Relaxed structures from a DFT study of S at the coincidence interface of Mo(110) with two sheets of graphene

They can include metastable forms and reference structures, such as a clean host or a free molecule. Learned potentials proposed many of the starting structures, and made any amorphous part.

A periodic cell (127 Mo and 1 S atoms), relaxed in r2SCAN+rVV10:
128
Lattice="12.5754 0 0 0 12.5754 0 0 0 12.5754" pbc="T T T"
Mo 3.175 0.006 0.005
Mo 9.404 0.01 0.003
Mo 3.135 3.135 0.003
Mo 6.285 3.143 0.003
Mo 9.435 3.138 0.003
Mo 12.571 3.152 0.005
Mo -0.001 6.281 0.003
Mo 3.145 6.285 0.003
Mo 6.287 6.285 0.003
Mo 9.429 6.287 0.003
Mo -0.001 9.39 0.003
Mo 3.141 9.433 0.003
Mo 6.289 9.427 0.002
Mo 9.437 9.437 0.003
Mo 6.288 12.572 0.003
Mo 1.564 1.557 1.569
Mo 4.719 1.571 1.576
Mo 7.852 1.571 1.577
Mo 11.004 1.566 1.574
Mo 1.571 4.714 1.574
Mo 4.712 4.711 1.574
Mo 7.861 4.711 1.573
Mo 11.003 4.717 1.575
Mo 1.574 7.854 1.576
Mo 4.714 7.858 1.574
Mo 7.861 7.86 1.573
Mo 11.001 7.856 1.578
Mo 1.559 11.013 1.558
Mo 4.716 11 1.576
Mo 7.86 10.999 1.576
Mo 11.019 11.016 1.561
Mo 3.132 3.131 3.136
Mo 6.286 3.142 3.148
Mo 9.44 3.132 3.137
Mo 12.574 3.137 3.141
Mo 0 6.287 3.148
Mo 3.143 6.283 3.146
Mo 6.287 6.286 3.148
Mo 9.432 6.284 3.146
Mo 0 9.436 3.142
Mo 3.14 9.432 3.142
Mo 6.288 9.43 3.145
Mo 9.437 9.434 3.141
Mo 3.137 12.572 3.143
Mo 6.286 12.573 3.148
Mo 9.435 12.573 3.141
Mo 12.572 0.009 3.175
Mo 1.572 1.571 4.723
Mo 4.712 1.569 4.716
Mo 7.861 1.569 4.717
Mo 11.001 1.571 4.724
Mo 1.569 4.71 4.716
Mo 4.714 4.714 4.719
Mo 7.857 4.715 4.719
Mo 11.003 4.711 4.715
Mo 1.571 7.859 4.717
Mo 4.716 7.856 4.719
Mo 7.859 7.858 4.718
Mo 11.004 7.859 4.716
Mo 1.573 10.999 4.719
Mo 4.713 11.001 4.716
Mo 7.862 11.003 4.716
Mo 11.002 11 4.719
Mo -0.001 3.143 6.291
Mo 3.143 3.141 6.291
Mo 6.286 3.142 6.291
Mo 9.43 3.142 6.291
Mo 0 6.285 6.29
Mo 3.146 6.285 6.291
Mo 6.288 6.282 6.29
Mo 9.429 6.286 6.291
Mo -0.001 9.427 6.29
Mo 3.143 9.429 6.29
Mo 6.288 9.424 6.29
Mo 9.432 9.43 6.29
Mo -0.001 12.572 6.29
Mo 3.144 12.572 6.291
Mo 6.287 12.571 6.29
Mo 9.43 12.573 6.29
Mo 1.572 1.57 7.858
Mo 4.713 1.567 7.864
Mo 7.861 1.569 7.865
Mo 11.001 1.571 7.857
Mo 1.57 4.71 7.866
Mo 4.715 4.713 7.863
Mo 7.858 4.714 7.862
Mo 11.003 4.71 7.865
Mo 1.572 7.857 7.864
Mo 4.717 7.856 7.862
Mo 7.86 7.856 7.862
Mo 11.005 7.859 7.864
Mo 1.574 10.998 7.863
Mo 4.713 11.001 7.864
Mo 7.862 11.002 7.865
Mo 11.001 10.999 7.862
Mo 12.573 0.008 9.403
Mo -0.001 3.136 9.442
Mo 3.134 3.129 9.444
Mo 6.287 3.141 9.435
Mo 9.441 3.13 9.445
Mo -0.001 6.285 9.433
Mo 3.142 6.281 9.435
Mo 6.287 6.285 9.433
Mo 9.431 6.282 9.435
Mo 0.001 9.434 9.439
Mo 3.142 9.429 9.437
Mo 6.289 9.429 9.435
Mo 9.437 9.432 9.439
Mo 3.139 12.57 9.44
Mo 6.288 12.572 9.433
Mo 9.436 12.571 9.439
Mo 1.564 1.556 11.012
Mo 4.719 1.57 11.005
Mo 7.853 1.57 11.006
Mo 11.005 1.561 11.012
Mo 1.572 4.713 11.006
Mo 4.712 4.709 11.008
Mo 7.862 4.711 11.007
Mo 11.003 4.715 11.007
Mo 1.573 7.855 11.004
Mo 4.715 7.857 11.007
Mo 7.862 7.859 11.006
Mo 11.001 7.855 11.005
Mo 1.558 11.01 11.02
Mo 4.717 10.997 11.004
Mo 7.861 10.999 11.004
Mo 11.021 11.015 11.021
S 0.029 12.406 12.564

A periodic cell (128 Mo and 1 S atoms), relaxed in r2SCAN+rVV10:
129
Lattice="12.5754 0 0 0 12.5754 0 0 0 12.5754" pbc="T T T"
S 1.565 0.007 0.006
Mo 3.697 0.006 0.005
Mo 6.383 0.006 0.005
Mo 9.323 0.006 0.008
Mo 12.009 0.005 0.009
Mo 3.171 3.17 0.006
Mo 6.298 3.167 0.006
Mo 9.407 3.167 0.007
Mo 12.533 3.17 0.007
Mo 3.134 6.293 0.006
Mo 6.281 6.293 0.007
Mo 9.425 6.294 0.007
Mo 12.571 6.294 0.008
Mo 3.173 9.417 0.007
Mo 6.299 9.42 0.007
Mo 9.408 9.42 0.007
Mo 12.535 9.418 0.007
Mo 1.564 1.63 1.629
Mo 4.773 1.64 1.641
Mo 7.854 1.598 1.6
Mo 10.935 1.642 1.643
Mo 1.567 4.724 1.575
Mo 4.712 4.735 1.583
Mo 7.853 4.732 1.583
Mo 10.995 4.736 1.584
Mo 1.566 7.864 1.576
Mo 4.712 7.852 1.583
Mo 7.853 7.855 1.583
Mo 10.995 7.853 1.585
Mo 4.771 10.947 1.64
Mo 10.934 10.948 1.642
Mo 1.565 10.959 1.629
Mo 7.853 10.989 1.6
Mo 3.172 0.006 3.169
Mo 6.299 0.006 3.168
Mo 9.407 0.006 3.169
Mo 12.533 0.006 3.171
Mo 3.141 3.169 3.169
Mo 6.287 3.17 3.17
Mo 9.418 3.17 3.171
Mo 12.563 3.171 3.17
Mo 3.136 6.293 3.153
Mo 6.28 6.294 3.155
Mo 9.426 6.294 3.154
Mo 12.57 6.294 3.154
Mo 3.141 9.417 3.17
Mo 6.288 9.418 3.17
Mo 9.418 9.418 3.171
Mo 12.565 9.418 3.17
Mo 1.566 1.576 4.724
Mo 4.712 1.582 4.737
Mo 7.853 1.583 4.733
Mo 10.995 1.582 4.737
Mo 1.565 4.723 4.723
Mo 4.712 4.726 4.727
Mo 7.853 4.724 4.724
Mo 10.996 4.726 4.728
Mo 1.565 7.865 4.723
Mo 4.711 7.862 4.727
Mo 7.852 7.863 4.724
Mo 10.995 7.861 4.728
Mo 1.566 11.012 4.724
Mo 4.711 11.004 4.736
Mo 7.853 11.005 4.733
Mo 10.996 11.006 4.736
Mo 3.134 0.006 6.294
Mo 6.281 0.005 6.294
Mo 9.425 0.006 6.295
Mo 12.572 0.006 6.295
Mo 3.136 3.154 6.294
Mo 6.281 3.154 6.294
Mo 9.425 3.155 6.295
Mo 12.569 3.154 6.295
Mo 3.133 6.293 6.294
Mo 6.275 6.293 6.294
Mo 9.431 6.294 6.294
Mo 12.573 6.294 6.295
Mo 3.137 9.434 6.294
Mo 6.28 9.433 6.294
Mo 9.425 9.433 6.294
Mo 12.57 9.434 6.295
Mo 1.565 1.576 7.864
Mo 4.71 1.581 7.853
Mo 7.853 1.582 7.856
Mo 10.995 1.583 7.853
Mo 1.565 4.723 7.866
Mo 4.711 4.726 7.861
Mo 7.854 4.724 7.865
Mo 10.995 4.726 7.861
Mo 1.565 7.864 7.866
Mo 4.71 7.861 7.861
Mo 7.853 7.863 7.864
Mo 10.994 7.861 7.862
Mo 1.565 11.011 7.865
Mo 4.71 11.005 7.852
Mo 7.853 11.004 7.856
Mo 10.995 11.005 7.852
Mo 3.173 0.006 9.418
Mo 6.299 0.006 9.42
Mo 9.407 0.006 9.421
Mo 12.534 0.006 9.419
Mo 3.141 3.17 9.418
Mo 6.288 3.169 9.418
Mo 9.418 3.169 9.419
Mo 12.564 3.17 9.419
Mo 3.136 6.293 9.435
Mo 6.28 6.293 9.435
Mo 9.426 6.293 9.434
Mo 12.57 6.294 9.436
Mo 3.143 9.417 9.419
Mo 6.288 9.417 9.417
Mo 9.419 9.418 9.419
Mo 12.565 9.418 9.42
Mo 4.772 1.639 10.947
Mo 10.935 1.64 10.948
Mo 4.771 10.945 10.946
Mo 10.933 10.947 10.948
Mo 1.566 1.629 10.959
Mo 7.854 1.598 10.989
Mo 1.565 4.724 11.013
Mo 4.71 4.734 11.004
Mo 7.853 4.732 11.005
Mo 10.994 4.735 11.006
Mo 1.563 7.863 11.014
Mo 4.711 7.851 11.005
Mo 7.853 7.855 11.006
Mo 10.994 7.851 11.006
Mo 1.566 10.957 10.959
Mo 7.852 10.989 10.988

A periodic cell (127 Mo and 1 S atoms), relaxed in r2SCAN+rVV10:
128
Lattice="12.5754 0 0 0 12.5754 0 0 0 12.5754" pbc="T T T"
Mo 6.285 0 0
S 12.424 0.068 0.032
Mo 3.138 3.135 0
Mo 6.288 3.145 0
Mo 9.435 3.142 0
Mo 0.001 6.289 -0.001
Mo 3.147 6.285 -0.001
Mo 6.289 6.287 0
Mo 9.43 6.289 0
Mo 3.143 9.434 0
Mo 6.293 9.43 -0.001
Mo 9.442 9.438 0
Mo 1.555 1.559 1.561
Mo 4.715 1.572 1.571
Mo 7.857 1.576 1.575
Mo 11.014 1.562 1.559
Mo 1.573 4.719 1.572
Mo 4.713 4.713 1.57
Mo 7.86 4.716 1.57
Mo 11.002 4.716 1.573
Mo 1.574 7.854 1.571
Mo 4.714 7.862 1.57
Mo 7.863 7.863 1.57
Mo 11.003 7.862 1.573
Mo 1.568 11.007 1.566
Mo 4.721 11.003 1.571
Mo 7.859 11.002 1.574
Mo 11.018 11.023 1.559
Mo 3.14 0 3.137
Mo 6.289 0 3.144
Mo 9.437 0.002 3.139
Mo 3.133 3.136 3.134
Mo 6.284 3.144 3.143
Mo 9.431 3.145 3.143
Mo 12.574 3.139 3.138
Mo 0.001 6.288 3.145
Mo 3.144 6.288 3.143
Mo 6.289 6.288 3.145
Mo 9.434 6.291 3.142
Mo 0 9.437 3.136
Mo 3.134 9.441 3.132
Mo 6.286 9.433 3.142
Mo 9.437 9.439 3.138
Mo 0.011 12.571 3.176
Mo 1.574 1.574 4.718
Mo 4.713 1.571 4.712
Mo 7.861 1.572 4.714
Mo 11.001 1.575 4.715
Mo 1.571 4.713 4.713
Mo 4.716 4.716 4.715
Mo 7.859 4.717 4.715
Mo 11.004 4.715 4.713
Mo 1.573 7.862 4.713
Mo 4.718 7.859 4.715
Mo 7.862 7.86 4.715
Mo 11.006 7.863 4.712
Mo 1.575 11.001 4.721
Mo 4.714 11.004 4.712
Mo 7.863 11.005 4.714
Mo 11.003 11.002 4.716
Mo 0 0 6.288
Mo 3.146 -0.001 6.287
Mo 6.288 0.001 6.287
Mo 9.431 0.001 6.287
Mo 0.001 3.146 6.287
Mo 3.144 3.143 6.288
Mo 6.288 3.147 6.288
Mo 9.433 3.144 6.289
Mo -0.001 6.288 6.287
Mo 3.145 6.287 6.286
Mo 6.286 6.289 6.288
Mo 9.428 6.288 6.287
Mo 0.002 9.429 6.286
Mo 3.146 9.43 6.287
Mo 6.29 9.43 6.286
Mo 9.434 9.433 6.288
Mo 1.574 1.572 7.855
Mo 4.714 1.569 7.862
Mo 7.862 1.572 7.861
Mo 11.002 1.574 7.86
Mo 1.572 4.713 7.862
Mo 4.717 4.715 7.859
Mo 7.86 4.716 7.858
Mo 11.005 4.713 7.861
Mo 1.573 7.861 7.861
Mo 4.72 7.857 7.858
Mo 7.862 7.859 7.858
Mo 11.007 7.862 7.862
Mo 1.575 11.001 7.853
Mo 4.715 11.004 7.861
Mo 7.864 11.004 7.861
Mo 11.004 11.002 7.859
Mo 3.142 -0.001 9.436
Mo 6.291 -0.001 9.43
Mo 9.44 0.001 9.435
Mo -0.001 3.137 9.436
Mo 3.134 3.133 9.44
Mo 6.286 3.143 9.432
Mo 9.435 3.141 9.436
Mo 0.001 6.286 9.429
Mo 3.145 6.287 9.43
Mo 6.29 6.287 9.43
Mo 9.434 6.289 9.432
Mo 0.001 9.436 9.437
Mo 3.135 9.44 9.441
Mo 6.288 9.431 9.43
Mo 9.44 9.439 9.439
Mo 0.012 12.57 9.404
Mo 1.561 1.562 11.009
Mo 4.718 1.572 11.002
Mo 7.858 1.574 11.001
Mo 11.015 1.559 11.021
Mo 1.574 4.718 11
Mo 4.714 4.711 11.004
Mo 7.862 4.715 11.003
Mo 11.002 4.717 11.002
Mo 1.574 7.853 11.002
Mo 4.716 7.861 11.004
Mo 7.864 7.862 11.003
Mo 11.004 7.86 11.003
Mo 1.572 11 11.001
Mo 4.723 11.002 11.001
Mo 7.859 11.001 11.001
Mo 11.02 11.021 11.018
Mo 0.009 3.176 12.573
Mo 0.015 9.411 12.572
Mo 3.159 12.568 12.573
Mo 9.392 12.574 12.572

A periodic cell (88 C, 95 Mo and 1 S atoms), relaxed in r2SCAN+rVV10 with the first 60 atoms held:
184
Lattice="1.8149 10.2666 0 -9.9819 5.1333 0 1.5356 -0.8638 19.158" pbc="T T T"
C -5.473 10.73 13.515
C -4.086 11.024 13.556
C -4.894 8.398 13.664
C -3.52 8.694 13.7
C -5.863 9.403 13.68
C -3.122 10.023 13.72
C -6.438 11.729 13.681
C -6.036 13.057 13.738
C -4.665 13.352 13.743
C -3.699 12.345 13.768
C -5.284 7.086 13.942
C -6.088 4.4 14.004
C 2.191 6.304 14.019
C -2.564 7.698 13.98
C -7.204 9.109 14.049
C -6.99 14.052 14.034
C -4.173 2.376 14.132
C -4.732 4.732 14.127
C -8.411 5.111 14.133
C -7.046 5.419 14.098
C -4.325 6.07 14.054
C -2.96 6.374 14.087
C -6.639 6.76 14.107
C -1.772 10.313 14.091
C 1.794 4.966 14.169
C 1.209 7.289 14.19
C -7.604 7.77 14.231
C -1.184 7.99 14.183
C 1.611 8.627 14.218
C -0.783 9.33 14.216
C 0.599 0.989 14.321
C -1.795 1.696 14.327
C 0.995 2.318 14.279
C -3.769 3.719 14.279
C -2.386 4.034 14.284
C 0.403 4.657 14.289
C -1.989 5.363 14.285
C -0.193 6.996 14.263
C 0.618 9.624 14.3
C -1.373 11.651 14.26
C -0.797 0.695 14.408
C -1.396 3.029 14.396
C 0.005 3.324 14.389
C -0.593 5.658 14.356
Mo -6.158 7.075 16.447
Mo 1.085 1.962 16.542
Mo -7.962 4.524 16.469
Mo -5.227 4.489 16.457
Mo -2.489 4.467 16.54
Mo -3.43 7.044 16.461
Mo 2.043 7.047 16.482
Mo -0.707 7.073 16.534
Mo -7.042 9.609 16.457
Mo -4.327 9.641 16.536
Mo -1.64 9.649 16.503
Mo 1.114 9.608 16.546
Mo -5.235 12.199 16.531
Mo -2.529 12.222 16.48
Mo -1.604 1.899 16.568
Mo 0.206 4.518 16.552
Mo -0.416 2.789 1.734
Mo -9.5 5.358 1.735
Mo -6.789 5.37 1.735
Mo -4.064 5.364 1.742
Mo -1.323 5.359 1.743
Mo -7.682 7.928 1.73
Mo -4.966 7.929 1.736
Mo 0.49 7.926 1.748
Mo -8.587 10.496 1.739
Mo -5.876 10.493 1.737
Mo -3.155 10.49 1.746
Mo -0.431 10.492 1.744
Mo -6.778 13.059 1.729
Mo -4.067 13.061 1.741
Mo -3.152 2.792 1.752
Mo -2.233 7.918 1.75
Mo -1.34 1.499 3.962
Mo -7.699 4.079 3.961
Mo -4.975 4.077 3.955
Mo -2.242 4.065 3.956
Mo 0.482 4.077 3.968
Mo -8.603 6.646 3.958
Mo -5.88 6.648 3.965
Mo -3.142 6.631 3.97
Mo -0.418 6.64 3.973
Mo -6.779 9.215 3.956
Mo -4.055 9.204 3.959
Mo -1.329 9.204 3.966
Mo 1.386 9.206 3.97
Mo -7.688 11.778 3.969
Mo -4.974 11.778 3.966
Mo -2.249 11.773 3.967
Mo 0.487 0.239 6.194
Mo -3.173 2.805 6.177
Mo -0.44 2.802 6.206
Mo 1.372 5.33 6.229
Mo -6.778 5.355 6.182
Mo -4.079 5.355 6.183
Mo -1.363 5.357 6.186
Mo -7.662 7.91 6.17
Mo -4.961 7.914 6.172
Mo -2.224 7.919 6.199
Mo 0.481 7.919 6.219
Mo -5.885 10.489 6.176
Mo -3.137 10.486 6.18
Mo -0.415 10.504 6.193
Mo -6.804 13.069 6.196
Mo -4.066 13.07 6.183
S 0.5 3.987 8.189
Mo -1.426 1.474 8.312
Mo -2.24 4.021 8.301
Mo -7.7 4.159 8.323
Mo -0.437 6.473 8.345
Mo -3.157 6.596 8.348
Mo -8.612 6.714 8.27
Mo -1.32 9.134 8.348
Mo -4.073 9.184 8.29
Mo -6.794 9.269 8.344
Mo -4.959 11.801 8.29
Mo -4.94 4.042 8.384
Mo -5.895 6.665 8.389
Mo -2.243 11.735 8.386
Mo -7.623 11.9 8.378
Mo 1.406 9.305 8.465
C 0.958 7.548 10.549
C -4.149 7.635 10.482
C -1.386 8.285 10.534
C -0.01 8.608 10.509
C -3.752 8.983 10.53
C -2.36 9.288 10.527
C -4.74 9.971 10.493
C -4.314 11.313 10.534
C -6.686 11.989 10.546
C -5.295 12.299 10.543
C -4.893 13.648 10.511
C -7.691 4.383 10.633
C -3.159 6.635 10.626
C -1.776 6.924 10.555
C -5.538 7.34 10.648
C -6.132 9.66 10.623
C -2.922 11.617 10.639
C -7.658 13.001 10.571
C -7.261 14.355 10.619
C -4.322 2.68 10.728
C -5.32 3.679 10.651
C -4.929 5.006 10.654
C -3.538 5.295 10.709
C -7.308 5.726 10.737
C -5.925 6.016 10.696
C -1.932 10.627 10.651
C -7.118 10.657 10.672
C 0.553 6.232 10.829
C -6.531 8.342 10.779
C 0.397 9.922 10.824
C -0.812 5.931 10.861
C 1.762 10.215 10.919
C -0.576 10.925 10.946
C -2.569 4.304 11.001
C 1.527 5.238 11.019
C -8.275 6.719 11.029
C -2.973 2.978 11.065
C -1.205 4.618 11.147
C -7.872 8.048 11.122
C 0.341 1.271 11.156
C -2.003 1.972 11.196
C -0.631 2.277 11.329
C -0.235 3.617 11.337
C 1.143 3.925 11.253
Mo -6.165 3.212 18.649
Mo -7.051 5.774 18.64
Mo -4.335 5.789 18.64
Mo -5.226 8.35 18.644
Mo 0.208 0.648 18.71
Mo -3.45 3.211 18.683
Mo -0.702 3.217 18.721
Mo 2.046 3.222 18.673
Mo -1.611 5.782 18.7
Mo 1.134 5.791 18.675
Mo -2.515 8.334 18.672
Mo 0.203 8.343 18.685
Mo 2.921 8.352 18.672
Mo -6.145 10.926 18.657
Mo -3.438 10.899 18.662
Mo -0.728 10.902 18.687

A periodic cell (88 C, 95 Mo and 1 S atoms), relaxed in r2SCAN+rVV10 with the first 60 atoms held:
184
Lattice="1.8149 10.2666 0 -9.9819 5.1333 0 1.5356 -0.8638 19.158" pbc="T T T"
C -5.473 10.73 13.515
C -4.086 11.024 13.556
C -4.894 8.398 13.664
C -3.52 8.694 13.7
C -5.863 9.403 13.68
C -3.122 10.023 13.72
C -6.438 11.729 13.681
C -6.036 13.057 13.738
C -4.665 13.352 13.743
C -3.699 12.345 13.768
C -5.284 7.086 13.942
C -6.088 4.4 14.004
C 2.191 6.304 14.019
C -2.564 7.698 13.98
C -7.204 9.109 14.049
C -6.99 14.052 14.034
C -4.173 2.376 14.132
C -4.732 4.732 14.127
C -8.411 5.111 14.133
C -7.046 5.419 14.098
C -4.325 6.07 14.054
C -2.96 6.374 14.087
C -6.639 6.76 14.107
C -1.772 10.313 14.091
C 1.794 4.966 14.169
C 1.209 7.289 14.19
C -7.604 7.77 14.231
C -1.184 7.99 14.183
C 1.611 8.627 14.218
C -0.783 9.33 14.216
C 0.599 0.989 14.321
C -1.795 1.696 14.327
C 0.995 2.318 14.279
C -3.769 3.719 14.279
C -2.386 4.034 14.284
C 0.403 4.657 14.289
C -1.989 5.363 14.285
C -0.193 6.996 14.263
C 0.618 9.624 14.3
C -1.373 11.651 14.26
C -0.797 0.695 14.408
C -1.396 3.029 14.396
C 0.005 3.324 14.389
C -0.593 5.658 14.356
Mo -6.158 7.075 16.447
Mo 1.085 1.962 16.542
Mo -7.962 4.524 16.469
Mo -5.227 4.489 16.457
Mo -2.489 4.467 16.54
Mo -3.43 7.044 16.461
Mo 2.043 7.047 16.482
Mo -0.707 7.073 16.534
Mo -7.042 9.609 16.457
Mo -4.327 9.641 16.536
Mo -1.64 9.649 16.503
Mo 1.114 9.608 16.546
Mo -5.235 12.199 16.531
Mo -2.529 12.222 16.48
Mo -1.604 1.899 16.568
Mo 0.206 4.518 16.552
Mo -3.152 2.801 1.749
Mo -0.416 2.797 1.742
Mo -9.499 5.365 1.734
Mo -6.789 5.374 1.73
Mo -4.064 5.374 1.74
Mo -1.328 5.366 1.741
Mo -7.684 7.935 1.725
Mo -4.969 7.939 1.732
Mo -2.234 7.93 1.746
Mo 0.484 7.935 1.74
Mo -8.59 10.504 1.739
Mo -5.876 10.504 1.73
Mo -3.149 10.497 1.742
Mo -0.427 10.502 1.744
Mo -6.78 13.069 1.73
Mo -4.064 13.07 1.737
Mo -1.329 1.524 3.966
Mo -7.688 4.095 3.951
Mo -4.966 4.091 3.955
Mo -2.235 4.09 3.966
Mo 0.477 4.093 3.969
Mo -8.597 6.658 3.957
Mo -5.882 6.657 3.954
Mo -3.146 6.65 3.966
Mo -0.426 6.651 3.969
Mo -6.793 9.222 3.956
Mo -4.059 9.219 3.952
Mo -1.333 9.214 3.963
Mo 1.385 9.223 3.963
Mo -7.696 11.791 3.957
Mo -4.969 11.792 3.956
Mo -2.237 11.787 3.967
Mo -6.766 13.062 6.15
Mo 0.481 0.224 6.2
Mo -3.144 2.832 6.199
Mo -0.434 2.799 6.21
Mo -6.791 5.367 6.176
Mo -4.066 5.373 6.172
Mo -1.342 5.373 6.227
Mo 1.372 5.386 6.212
Mo -7.716 7.931 6.176
Mo -4.974 7.944 6.151
Mo -2.244 7.936 6.193
Mo 0.483 7.946 6.227
Mo -5.883 10.505 6.151
Mo -3.146 10.526 6.165
Mo -0.443 10.522 6.181
Mo -4.04 13.085 6.176
S 1.388 9.23 8.168
Mo -1.322 1.485 8.279
Mo -7.718 4.122 8.322
Mo -4.958 4.07 8.339
Mo -2.216 4.102 8.339
Mo -5.884 6.641 8.32
Mo -6.797 9.21 8.307
Mo -1.367 9.201 8.325
Mo -4.067 9.263 8.294
Mo -7.718 11.839 8.33
Mo -4.974 11.825 8.299
Mo 0.485 4.114 8.409
Mo -0.466 6.625 8.423
Mo -8.587 6.723 8.385
Mo -3.183 6.671 8.361
Mo -2.219 11.766 8.366
C -5.785 7.89 10.447
C -4.981 10.518 10.413
C -5.185 5.554 10.546
C -4.379 8.183 10.465
C -3.981 9.515 10.518
C -6.382 10.225 10.492
C -4.583 11.857 10.523
C -6.996 3.926 10.611
C -5.589 4.215 10.599
C -6.184 6.555 10.565
C -3.395 7.176 10.626
C -8.168 8.582 10.639
C -6.78 8.897 10.557
C -2.586 9.827 10.561
C -3.185 12.154 10.627
C -5.584 12.855 10.567
C -4.597 3.226 10.727
C -3.791 5.847 10.673
C -7.579 6.252 10.683
C -2.015 7.484 10.662
C -1.604 8.83 10.716
C -7.362 11.236 10.67
C -2.195 11.168 10.749
C 0.841 4.449 10.795
C -7.979 4.912 10.793
C 1.252 5.79 10.762
C -8.563 7.242 10.814
C -6.966 12.559 10.763
C -1.064 6.474 10.863
C 0.3 6.806 10.907
C -3.237 3.521 11.037
C -2.833 4.844 10.965
C -1.47 5.15 11.045
C -0.507 4.138 11.084
C 0.702 8.124 11.1
C 2.071 8.421 11.084
C -0.267 9.13 11.075
C 2.471 9.744 11.116
C -0.851 11.461 11.114
C 0.072 1.812 11.164
C 0.12 10.45 11.239
C -0.315 0.48 11.261
C -2.277 2.52 11.257
C -0.897 2.817 11.282
Mo -6.165 3.217 18.647
Mo -7.052 5.78 18.642
Mo -4.333 5.792 18.635
Mo -5.226 8.356 18.642
Mo 0.21 0.651 18.708
Mo -3.45 3.213 18.68
Mo -0.701 3.22 18.723
Mo 2.045 3.227 18.669
Mo -1.613 5.786 18.698
Mo 1.132 5.795 18.677
Mo -2.514 8.341 18.671
Mo 0.202 8.348 18.682
Mo 2.921 8.357 18.673
Mo -6.144 10.932 18.651
Mo -3.437 10.905 18.664
Mo -0.725 10.906 18.689
